Computed values

| formula | system | method | remark | result |
|---|---|---|---|---|
| amorphous In-Ga-O with In:Ga = 1:2 | In atom (bonded to 6 O; 3.34 Å from the defect) at an O vacancy (charge +2; the missing O was bonded to 1 In and 2 Ga; nearest metals Ga at 2.1 Å, Ga at 2.2 Å, In at 2.9 Å, In at 3.3 Å and Ga at 3.4 Å) | LAK on r²SCAN geometries | such values missed their lab check, which had only other elements; a learned potential made the glass | quadrupole coupling C_Q of ¹¹⁵In -283 MHz |
| amorphous In-Ga-Zn oxide (In:Ga:Zn = 5:1:3) | O atom (bonded to 3 In and 1 Zn; 3.18 Å from the defect) at an O vacancy (charge +2; the missing O was bonded to 1 In and 3 Zn; nearest metals Zn at 2.2 Å, In at 2.2 Å, Zn at 2.3 Å, Zn at 2.3 Å and In at 2.8 Å) | DFT (r2SCAN) | such values missed their lab check; a learned potential made the glass | quadrupole coupling C_Q of ¹⁷O -3.16 MHz; field-gradient asymmetry η 0.56 |
| OH on Rh(111) at an initial Cp coverage of 1.3 nm⁻² | 1.57 nm² cell | rev-vdW-DF2 | this method missed its lab check on clean surfaces; the clean surface's cell may differ in width | change in adsorption energy from the clean surface (positive if weaker) -0.01 eV |
| water-induced Ti–O bond scission in aqueous Ti(OH)₃-OTi(OH)₃ (a molecular model of TiO₂) | 2 further explicit waters, in pure water, hydrolysis | ωB97M-V/C-PCM//B3LYP-D4 | this method missed its lab check; includes the metal's uptake of water; the metal may hold too few waters; forms with a further bridge, which can be much lower, were left out | Gibbs energy of the reactant complex relative to the separated reactants (25 °C) -6.8 kJ/mol; Gibbs energy of the transition state relative to the separated reactants (Ti-O breaks, 25 °C) 32.2 kJ/mol; Gibbs energy of the product complex relative to the separated reactants (25 °C) 26.5 kJ/mol |